crystal & symmetry & case & method & remark & result \\
\hline
PtMnO4 & No. 109 & - & r2SCAN & - & magnetic moment per atom 0.00 Bohr magnetons per atom \\
WSr2O4S & No. 13 & - & r2SCAN & - & ΔE_f -2.70 eV per atom \\
Ni2TcB2 & No. 47 & (001) slab, no spin & r2SCAN & - & E_surf 2.24 J m-2 \\
Mo3C2P & No. 187 & - & r2SCAN & - & magnetic moment per atom 0.00 Bohr magnetons per atom \\
SnCo2NiO6 & No. 12 & - & r²SCAN+U+rVV10 & - & average volume per atom 10.5 Å³/atom \\
MoO2Cl & Cm & (201) surface & r²SCAN+rVV10 & - & E_surf 0.19 J m-2 \\
SnZrGe & No. 11 & - & r2SCAN & - & magnetic moment per atom 0.00 Bohr magnetons per atom \\
FeYC & No. 74 & - & r2SCAN & - & magnetic moment per atom 0.00 Bohr magnetons per atom \\
zinc metasilicate & No. 148 & - & HSE06 & - & calculated smallest valence-to-conduction band separation at the same k-point 4.91 eV \\
Co3Th2P2N2 & No. 107 & - & r²SCAN+rVV10 & the magnetic order is undecided & magnetic moment per atom 0.00 Bohr magnetons per atom \\
Cd2BaP2 & No. 164 & - & HSEsol & - & ΔE_f -0.71 eV per atom \\
Al2Cu2Mn2Ba5As6Te2 & No. 119 & - & r2SCAN & - & maximum local moment m_max 3.91 μ_B; magnetic polarization J 0.00 T; energy of the lowest non-ferromagnetic order relative to the ferromagnetic state -471 meV per magnetic atom \\
FeVO3 & R32 & - & HSE06 & - & calculated electronic band gap 1.99 eV \\
Ti10Sc5N18 & No. 12 & - & r2SCAN & - & average volume per atom 10.8 Å³/atom \\
RhGa2CuS5 & No. 8 & - & r²SCAN+rVV10 & - & mass density 4.52 g/cm^3; E_compound − E_competing phases 17 meV/atom; cohesive energy 4.20 eV per atom \\
Pd5Li2Te & No. 139 & - & r2SCAN & - & magnetic moment per atom 0.00 Bohr magnetons per atom \\
Ba3B19O7 & No. 31 & - & r2SCAN & - & average volume per atom 10.0 Å³/atom \\
Fe3MnB4 & No. 6 & - & r2SCAN & - & K_0 215 GPa \\
Cu3Ni2Re2O12 & Pn-3 & - & r²SCAN+U & - & magnetization allowing for noncollinear spins 0.00 T; ΔE = E(FM) − E(lowest order, noncollinear included) 1 meV per magnetic atom \\
Be4CN4 & No. 215 & - & r2SCAN & - & ΔE_f -0.33 eV per atom \\
Ga2BeTe2 & No. 141 & - & r2SCAN & - & average volume per atom 26.4 Å³/atom \\
Ti4B2C3 & No. 164 & no spin & r2SCAN & - & shear elastic modulus 216 GPa; E 506 GPa \\
Y2Cr3Sn5 & Amm2 & - & r2SCAN & the magnetic order is undecided & maximum local moment m_max 3.08 μ_B; magnetic polarization J 0.19 T; magnitude of the spin polarisation of the Fermi-level density of states 26 % \\
ScBi2LaO6 & No. 2 & - & r²SCAN+rVV10 & - & average volume per atom 15.7 Å³/atom \\